Crystal	Functional	Remark	ε(0)
83SnO₂–8.8Ga₂O₃–8.2In₂O₃ glass (mol%)	r2SCAN	a learned potential made the glass	14.1
66ZnO–20WO₃–14GeO₂ glass (mol%)	r2SCAN	a learned potential made the glass	12.8
59ZnO–21SiO₂–20WO₃ glass (mol%)	r2SCAN	a learned potential made the glass	10.6
Si₀.₇₆B₀.₂₄O₁.₄₁₄N₀.₃₁ glass	r2SCAN	a learned potential made the glass	4.15
54.1ZrO₂–37.8TiO₂–8.1Nb₂O₅ glass (mol%)	r2SCAN	a learned potential made the glass	25.0
Si₀.₈₇Zr₀.₁₃O₀.₆₆₉N₀.₈₈₇ glass	r2SCAN	a learned potential made the glass	8.92
amorphous N51Si37H12 at 2.571 g/cm³	r2SCAN	a learned potential made the glass	7.13
Si₀.₇₆Al₀.₂₄O₁.₇₄₂N₀.₀₉₂ glass	r2SCAN	a learned potential made the glass	4.61